Calculated properties

Formula	Case	Functional	Remark	Result
gaseous GaMe2(SiCl3)	name: dimethyl(trichlorosilyl)gallium	G0W0@ωB97X-D3(BJ)//ωB97X-D3(BJ)	not checked against measurements	binding energy of occupied level 14 counted down from the HOMO, degenerate levels counted once 26.1 eV; binding energy of occupied level 15 counted down from the HOMO, degenerate levels counted once 26.2 eV
gaseous InMe2(tBu)	name: (tert-butyl)dimethylindium	G0W0@ωB97X-D3(BJ)//ωB97X-D3(BJ)	not checked against measurements	binding energy of occupied level 14 counted down from the HOMO, degenerate levels counted once 23.9 eV; binding energy of occupied level 15 counted down from the HOMO, degenerate levels counted once 25.0 eV
gaseous InMe2(nBu)	name: butyldimethylindium	G0W0@ωB97X-D3(BJ)//ωB97X-D3(BJ)	not checked against measurements	binding energy of occupied level 14 counted down from the HOMO, degenerate levels counted once 22.8 eV; binding energy of occupied level 15 counted down from the HOMO, degenerate levels counted once 23.6 eV; binding energy of occupied level 16 counted down from the HOMO, degenerate levels counted once 23.6 eV; binding energy of occupied level 17 counted down from the HOMO, degenerate levels counted once 23.7 eV; binding energy of occupied level 18 counted down from the HOMO, degenerate levels counted once 25.1 eV
gaseous AlH2Ph	name: dihydrido(phenyl)aluminium	G0W0@ωB97X-D3(BJ)//ωB97X-D3(BJ)	not checked against measurements	binding energy of occupied level 14 counted down from the HOMO, degenerate levels counted once 26.3 eV